Simulation summary

C₂H₄Sb₄ (P2₁/c, no. 14) by r2SCAN+D3(BJ) -> density 4.766 g/cm³, mean distance to the nearest neighbour 1.902 Å, lattice constant b 16.48 Å, lattice constant c 12.31 Å, β of the conventional cell 101.9 °, mean distance from the Sb site to its first shell of neighbours 2.039 Å
Na₃TaSe₄ (I4̄2m, no. 121) by HSE06 hybrid DFT -> density 3.607 g/cm³, mean distance to the nearest neighbour 2.588 Å, lattice constant a 6.478 Å, lattice constant c 12.41 Å, mean distance from the Se site to its first shell of neighbours 2.393 Å
MoWTl2O8 (Cmmm) by r2SCAN meta-GGA -> density 8.561 g/cm³, mean distance to the nearest neighbour 1.976 Å
SrCa₃V₂O₈ (Amm2, no. 38) by r2SCAN meta-GGA -> density 4.247 g/cm³, mean distance to the nearest neighbour 2.033 Å, lattice constant a 5.289 Å, lattice constant b 5.293 Å, lattice constant c 12.23 Å, mean distance from the Ca site to its 9 nearest neighbours 2.585 Å
BaSr₃Zr₄O₁₂ (P4̄2m, no. 111) by HSE06 hybrid DFT -> density 5.637 g/cm³, mean distance to the nearest neighbour 2.203 Å, lattice constant a 5.809 Å, lattice constant c 8.356 Å, mean distance from the Ba site to its 4 nearest neighbours 2.729 Å
Ti₃InN (Pm3̄m, no. 221), +2% isotropic strain within the (001) plane by r2SCAN meta-GGA -> density 6.102 g/cm³, mean distance to the nearest neighbour 2.256 Å, shortest distance from Ti to its first shell of neighbours 2.032 Å, longest distance from Ti to its first shell of neighbours 2.136 Å, strain normal to the (001) plane -2.977 %; vs measured: unstrained Ti3InN (cubic, Pm-3m): density 6.15 g/cm³ (X-ray density)
BaCu₂GeS₄ (I4̄2m, no. 121) by HSE06 hybrid DFT -> density 4.451 g/cm³, mean distance to the nearest neighbour 2.379 Å, lattice constant a 6.399 Å, lattice constant c 8.479 Å, mean distance from the Ba site to its 4 nearest neighbours 3.078 Å; vs measured: BaCu2GeS4 (trigonal): density 4.473 g/cm³ (from lattice parameters, X-ray)
Pt₂GeSi (P4/nmm, no. 129) by r2SCAN meta-GGA -> density 13.35 g/cm³, mean distance to the nearest neighbour 2.452 Å, lattice constant a 3.490 Å, lattice constant c 10.02 Å, mean distance from the Pt site to its 10 nearest neighbours 2.748 Å
NbIr₂Co (Amm2, no. 38) by r2SCAN meta-GGA -> density 15.90 g/cm³, mean distance to the nearest neighbour 2.650 Å, lattice constant a 4.351 Å, lattice constant b 5.470 Å, lattice constant c 9.413 Å, shortest distance from Ir to another atom 2.632 Å
FeRu₂Rh (I4̄m2, no. 119) by DFT (PBEsol) (remark: not the ground state) -> density 11.67 g/cm³, mean distance to the nearest neighbour 2.622 Å, lattice constant a 3.708 Å, lattice constant c 7.471 Å, mean distance from the Ru site to its 12 nearest neighbours 2.628 Å
InB₆N₄As₃ (Imm2, no. 44) by r2SCAN meta-GGA -> density 5.306 g/cm³, mean distance to the nearest neighbour 1.826 Å, lattice constant a 3.045 Å, lattice constant b 3.050 Å, lattice constant c 31.03 Å, mean distance from the As site to its 4 nearest neighbours 1.984 Å
LaGaH₄F₂ (I4/mmm, no. 139) by DFT (PBEsol) -> density 3.039 g/cm³, lattice constant c 8.623 Å, mean distance from the La site to its 6 nearest neighbours 2.276 Å